Calculated properties

Mo substituting for Si at the coincidence interface of tetragonal MoSi2(110) with TiN(001) (most stable site, one antisite atom per 1.06 nm², matched at 6:12 surface cells, rotated by 1.7°, TiN strained by 2.7% and -3.8%) was studied in r2SCAN (remark: an idealized interface, with no sites tried inside the TiN), where its shortest Mo-N distance from the antisite atom equals 2.06 Å, its shortest Mo-Si distance from the antisite atom equals 2.63 Å, its shortest Mo-Mo distance from the antisite atom equals 2.67 Å, its shortest Mo-Ti distance from the antisite atom equals 2.75 Å, its Bader charge of the Mo antisite atom equals 0.45 e and its Hirshfeld magnetic moment of the Mo antisite atom equals 0.00 μB.